The (10-17) surface of YSb3Te6 [R3m] was studied in DFT (r2SCAN), where its surface energy equals 0.35 J/m².
Fe3Ga3Si2 [P-1] was studied in DFT (r2SCAN), where its density equals 7.01 g/cm³, its energy above competing phases equals 154 meV/atom, its cohesive energy equals 4.02 eV/atom and its states at Fermi level equals 0.32 per eV per atom.
Within DFT (r2SCAN), the (3 3 1) facet of half-Heusler HoPtSb (remark: may be polar) is found to have a surface energy of 1.43 J/m².
An Al interstitial (Al_i) in α-Al2O3 [R-3c] was studied in DFT (r2SCAN) (remark: may include the filling of a band), where its binding energy of one added Al atom equals -11.67 eV and its voltage for one added Al atom equals -3.89 V.
Within DFT (r2SCAN), Co7PtSi16 [Fm-3m] is found to have a density of 5.68 g/cm³, an energy above competing phases of 0 meV/atom, a cohesive energy of 5.14 eV/atom and a states at Fermi level of 0.30 per eV per atom.
CaNiIn2 [Cmcm] was studied in DFT-PBEsol, where its net moment equals 0.00 μB per atom.
Within DFT (r2SCAN), InSbO4 [P2/c] is found to have a volume of 12.1 Å³ per atom.
Within DFT (r2SCAN), Hf2N [Pnnm] is found to have a surface energy of the lowest termination of the easiest face at the N-rich limit of 2.00 J/m² and a work function of the lowest termination of the easiest face at the N-rich limit of 4.11 eV.
Within DFT (r2SCAN), the (0001) facet of K3Cu3As2 [R-3m] (remark: may be polar) is found to have a surface energy of 0.44 J/m².
CrCl2F [Immm] was studied in r²SCAN+U+rVV10, where its bulk modulus equals 37 GPa.
The (1 0 0) facet of Ni4Nb2O9 [Pbcn] was studied in PET-MAD, where its adsorption energy of whole H2 by a learned potential, which relaxed the structures equals -0.15 eV.
Within DFT (r2SCAN), the (001) surface of alpha-ZrSi [Pnma] (slab: large) is found to have an adsorption energy of H by r2SCAN of -0.27 eV.
Within an optimally tuned hybrid with spin-orbit coupling, K2AgNbS4 [Fddd] is found to have a theoretical band gap of 3.83 eV.
The (2 1 0) facet of SmRhBi [Pnma] was studied in the study of adsorption in HSE06+D4 (starting from r²SCAN's structures), where its adsorption energy of H by HSE06+D4 equals -0.79 eV, its adsorption energy of CO by HSE06+D4 equals -2.20 eV and its adsorption energy of H less that of CO by HSE06+D4 equals 1.40 eV.
Within r²SCAN+rVV10, the (1 0 1) facet of Gd3RuO7 [Cmcm] is found to have an ionization potential of 5.34 eV.
Pb2WO5 [C2/m] was studied in r²SCAN+rVV10, where its volume equals 17.0 Å³ per atom.
Zr2CoNi6 [C2/m] was studied in DFT (r2SCAN) (remark: the magnetic order is undecided), where its largest atomic moment equals 1.47 μB.
Within HSE06, as a correction to r²SCAN+rVV10, the (100) surface of GeSeS [I212121] is found to have an ionisation energy by HSE06 at the most stable face of 6.71 eV and an electron affinity by HSE06 of 3.99 eV.
Within derived from HSE06, and from the study of self-trapping (r²SCAN+rVV10, with the carrier's self-interaction removed), with any spin-orbit correction, Zr4O5N2 [I4cm] is found to have a theoretical band gap, with any spin-orbit shift, less the depth of the self-trapped hole's level of 2.95 eV.
Within r²SCAN, against HSE06's band edges, interstitial S in SnS2 [Fd-3m] is found to have a defect's donor level, below the conduction-band bottom of 1.06 eV and a defect's deepest level, from the nearer band edge of 1.01 eV.
ZrSnO4 [P2/c] was studied in DFT (r2SCAN), where its theoretical least direct gap equals 4.31 eV.
V5AlC2 [Cmcm] (no spin) was studied in DFT (r2SCAN), where its volume equals 11.7 Å³ per atom.
Within r²SCAN+rVV10, MnGa31Sb24As8 [Cm] is found to have a bulk modulus of 59 GPa.
Within DFT (r2SCAN), Bi14MoO24 [P1] is found to have an energy of formation of -1.39 eV per atom.
Within DFT (r2SCAN), the (1 0 0) facet of Fe4Ni5 [P4/mmm] is found to have a work function of 4.34 eV.
ZnIn2TeS3 [Pm] (orbitals: In S Te Zn) was studied in r²SCAN+rVV10, where its share of Te p at the top of a free layer's filled states equals 91 %, its share of Zn s at the top of a free layer's filled states equals 0.00 %, its share of Zn d at the top of a free layer's filled states equals 2 %, its share of In s at the bottom of a free layer's empty states equals 45 %, its share of In p at the bottom of a free layer's empty states equals 3 % and its share of S s at the bottom of a free layer's empty states equals 17 %.
BaSr2V2O8 [R-3m] was studied in hybrid DFT (HSE06), where its theoretical least direct gap equals 5.47 eV.
Interstitial O (O_i) in Ir2BeGa [Fm-3m] was studied in DFT (r2SCAN), where its binding energy of one added O atom equals -1.36 eV, its volume that one added O atom takes up equals 9.6 Å³ and its change of the cell's net moment with one O atom added equals 0.00 μB.
Within the study of adsorption in HSE06+D4 (starting from r²SCAN's structures), the (0001) facet of DyAl2Si2 [P-3m1] is found to have an adsorption energy of H by HSE06+D4 of -0.291 eV.
Within r²SCAN, against HSE06's band edges, interstitial Co (Co_i) in Cu6Zn3Sn3Se4S8 [Cm] is found to have a defect's donor level, below the conduction-band bottom of 0.27 eV and a defect's deepest level, from the nearer band edge of 0.27 eV.
Within r²SCAN+U, K4MnF6 [R-3c] is found to have a density of 2.89 g/cm³ and an energy above competing phases of 8 meV/atom.
Within RPBE, the (11-20) facet of La6CoPd2 [P-62m] is found to have an adsorption energy of H by RPBE of -0.67 eV.